## Hf2Ta3Re (space group R-3m)
anisotropic Eliashberg theory in PBEsol results
critical temperature within the anisotropic Migdal–Eliashberg formalism: 1.8 K

## MoGaGe (space group I4mm)
anisotropic Eliashberg theory in PBEsol results
critical temperature within the anisotropic Migdal–Eliashberg formalism: 1.3 K

## ThSi2-type YSi2 (space group I41/amd)
anisotropic Eliashberg theory in PBEsol results
critical temperature within the anisotropic Migdal–Eliashberg formalism: 4.6 K

## C15 YIr2 (space group Fd-3m)
anisotropic Eliashberg theory in PBEsol results
critical temperature within the anisotropic Migdal–Eliashberg formalism: 0.0 K
experimental value: superconducting temperature = 2.18 K

## In3Se4 (space group R-3m)
anisotropic Eliashberg theory in PBEsol results
critical temperature within the anisotropic Migdal–Eliashberg formalism: 0.4 K

## PdTeSe (space group P-3m1)
anisotropic Eliashberg theory in PBEsol results
critical temperature within the anisotropic Migdal–Eliashberg formalism: 1.0 K

## Nb4C3H (space group Pm-3m)
anisotropic Eliashberg theory in PBEsol results
critical temperature within the anisotropic Migdal–Eliashberg formalism: 5.2 K

## TaNb2Sn (space group P42/mmc)
anisotropic Eliashberg theory in PBEsol results
critical temperature within the anisotropic Migdal–Eliashberg formalism: 14.2 K
experimental value: TaNb2Sn (Pm-3n): superconducting temperature = 16.4 K

## LaCuGa3 (space group I4mm)
anisotropic Eliashberg theory in PBEsol results
critical temperature within the anisotropic Migdal–Eliashberg formalism: 0.1 K

## CaGeH (space group R-3m)
anisotropic Eliashberg theory in PBEsol results
critical temperature within the anisotropic Migdal–Eliashberg formalism: 0.1 K

## LaRu2Si2 (space group I4/mmm)
anisotropic Eliashberg theory in PBEsol results
critical temperature within the anisotropic Migdal–Eliashberg formalism: 0.0 K

## CaYTl2 (space group Fm-3m)
anisotropic Eliashberg theory in PBEsol results
critical temperature within the anisotropic Migdal–Eliashberg formalism: 0.6 K

## Nb3Be2B2 (space group Immm)
anisotropic Eliashberg theory in PBEsol results
critical temperature within the anisotropic Migdal–Eliashberg formalism: 0.0 K

## Zr4RhAs (space group I422)
anisotropic Eliashberg theory in PBEsol results
critical temperature within the anisotropic Migdal–Eliashberg formalism: 1.5 K

## Li2RhSi (space group F-43m)
anisotropic Eliashberg theory in PBEsol results
critical temperature within the anisotropic Migdal–Eliashberg formalism: 0.6 K

## Sr2PtGa (space group R3m)
anisotropic Eliashberg theory in PBEsol results
critical temperature within the anisotropic Migdal–Eliashberg formalism: 0.3 K

## MgAl2 (space group Immm)
anisotropic Eliashberg theory in PBEsol results
critical temperature within the anisotropic Migdal–Eliashberg formalism: 1.4 K

## Ag2Hg (space group Immm)
anisotropic Eliashberg theory in PBEsol results
critical temperature within the anisotropic Migdal–Eliashberg formalism: 0.0 K

## Lu2Hf2TaAg3 (space group P4/mmm)
anisotropic Eliashberg theory in PBEsol results
critical temperature within the anisotropic Migdal–Eliashberg formalism: 2.2 K

## Li2MgZn (space group Fm-3m)
anisotropic Eliashberg theory in PBEsol results
critical temperature within the anisotropic Migdal–Eliashberg formalism: 1.0 K

## Cu3AlS4 (space group P-43m)
anisotropic Eliashberg theory in PBEsol results
critical temperature within the anisotropic Migdal–Eliashberg formalism: 0.0 K

## SrAu3Be (space group P4mm)
anisotropic Eliashberg theory in PBEsol results
critical temperature within the anisotropic Migdal–Eliashberg formalism: 1.1 K

## Ti2TcPt (space group Fm-3m)
anisotropic Eliashberg theory in PBEsol results
critical temperature within the anisotropic Migdal–Eliashberg formalism: 2.0 K

## Rh3HgInS2 (space group R-3m)
anisotropic Eliashberg theory in PBEsol results
critical temperature within the anisotropic Migdal–Eliashberg formalism: 0.5 K